With PET-MAD-S 1.6 (machine-learned potential), we obtain for KScTe2 [R-3m] (remark: doubtful) a mean lattice thermal conductivity at 300 K of 3.858 W/(m K), a lattice thermal conductivity across the c axis at 300 K of 4.268 W/(m K), a lattice thermal conductivity along the c axis at 300 K of 3.038 W/(m K) and a mean lattice thermal conductivity at 300 K with a single isotope of each element of 3.937 W/(m K).